Simulation summary

| Formula | Case | Functional | Remark | Result |
|---|---|---|---|---|
| bond-breaking step that turns adsorbed CH₃CNCH₂ into adsorbed CH₂CNCH₂ plus hydrogen adatom on Ni/Si-terminated NiSi(111) | - | rev-vdW-DF2 | this method missed its lab check | activation barrier from the adsorbed reactant 1.07 eV |
| reaction Ru(C2H5)Cp(CO)2* → Ru(cyclo[CCHCHCHCH])(C2H5)(CO)2* + H* on Ru(10-11) | - | optB88-vdW//rev-vdW-DF2 | the same calculation in rev-vdW-DF2 missed its lab check | activation barrier from the adsorbed reactant 0.38 eV; energy of the transition state relative to the gas-phase reactant -2.79 eV |
| elementary step CH₃Cl* + * → CH₃* + Cl* on Mo(110) | - | rev-vdW-DF2 | this method missed its lab check | activation barrier from the adsorbed reactant 0.27 eV; energy of the transition state relative to the gas-phase reactant -0.44 eV |
| reaction Al(CH3CH(CH2)CH3)3* → Al(CH3CH(CH2)CH3)2* + CH3CH(CH2)CH3* on Al/Ni-terminated NiAl(110) precovered with 12.2 Al per nm² | periodic surface cell of 1.64 square nanometres | RPBE//rev-vdW-DF2 | the reactant is unbound in this method, so this means little | activation barrier from the adsorbed reactant 0.04 eV |
| reaction Me-amd* → CH3CNCH3* + CH3N* on Al-terminated θ-CuAl2(001) | Me-amd: N,N'-dimethylacetamidinate | r2SCAN+rVV10//rev-vdW-DF2 | the same calculation in rev-vdW-DF2 missed its lab check | activation barrier from the adsorbed reactant 0.50 eV |
| CH₃C(CH₃)CH₃* → CH₃C(CH₂)CH₃* + H* on the Si-terminated tetragonal WSi₂(112) surface | - | r2SCAN+rVV10//rev-vdW-DF2 | the same calculation in rev-vdW-DF2 missed its lab check | activation barrier from the adsorbed reactant 1.85 eV |
| elementary step RhCl(PF₃)₂* → RhCl(PF₃)* + PF₃* on Rh(111) at an Cl precoverage of 6.4 nm⁻² | periodic surface cell of 1.57 square nanometres | RPBE//rev-vdW-DF2 | the saddle has no imaginary mode on a rigid slab; the saddle is mainly another motion than the bond's breaking; the reactant is unbound in this method, so this means little | activation barrier from the adsorbed reactant 1.30 eV |
| reaction MoCl* → Mo* + Cl* on Si-terminated tetragonal MoSi2(112) precovered with 7.3 Si per nm² | periodic surface cell of 1.24 square nanometres | rev-vdW-DF2 | this method missed its lab check on clean surfaces' barriers; the surface itself rearranges; the layer rearranges into a higher form than its reference, and a lower one may exist; the saddle has no imaginary mode on a rigid slab; the search may have missed a lower arrangement of the layer | activation barrier from the adsorbed reactant 0.29 eV |
| reaction TiHCpCl2* → TiCpCl2* + H* on Al-terminated Al3Ti(110) | - | RPBE//rev-vdW-DF2 | - | activation barrier from the adsorbed reactant 0.50 eV |
| dissociation of adsorbed cyclo[CH₂CH₂CH₂CH₂CH₂CH₂CH₂CH] into cyclo[CH₂CH₂CH₂CH₂CH₂CH₂CHCH]* and H* on Cu(111) | - | r2SCAN+rVV10//rev-vdW-DF2 | the same calculation in rev-vdW-DF2 missed its lab check | activation barrier from the adsorbed reactant 0.51 eV |
| fragmentation Ta(NH₃)Cl₅(a) → TaCl₅(a) + NH₃(a) on (10-11)-oriented ε-TaN with nitrogen termination | - | optB88-vdW//rev-vdW-DF2 | the same calculation in rev-vdW-DF2 missed its lab check; the barrier may be far too high, as the path may not begin at the reactant's lowest pose; only an estimate, as no saddle converged | activation barrier from the adsorbed reactant 0.47 eV |
| the reaction IrH(PF3)3* → IrH(PF3)2* + PF3* on Si-terminated IrSi(011) (axes b < a < c) | - | optB88-vdW//rev-vdW-DF2 | the same calculation in rev-vdW-DF2 missed its lab check | activation barrier from the adsorbed reactant 0.91 eV |
| elementary step NH₂NH* + * → NH₂N* + H* on Ir(111) | - | optB88-vdW//rev-vdW-DF2 | the same calculation in rev-vdW-DF2 missed its lab check | activation barrier from the adsorbed reactant 1.28 eV |
| SiH₃SiHSiH₃* dissociation to SiH₃SiH* + SiH₃* over the Ru/Si-terminated CsCl-type RuSi(110) slab | - | optB88-vdW//rev-vdW-DF2 | the same calculation in rev-vdW-DF2 missed its lab check; a bond is so stretched that an adsorbate may be little more than its pieces; the surface itself rearranges; only an estimate, as no saddle converged | activation barrier from the adsorbed reactant 0.41 eV |
| MoNI₂* → MoNI* + I* on the Mo/N-terminated β-Mo₂N(001) surface | - | RPBE//rev-vdW-DF2 | the saddle has no imaginary mode on a rigid slab | activation barrier from the adsorbed reactant 0.03 eV |
| HF* → F* + H* on Ni-terminated δ-Ni₂Si(100) (b < a < c setting) | - | r2SCAN+rVV10//rev-vdW-DF2 | the same calculation in rev-vdW-DF2 missed its lab check | activation barrier from the adsorbed reactant 0.53 eV; energy of the transition state relative to the gas-phase reactant 0.13 eV |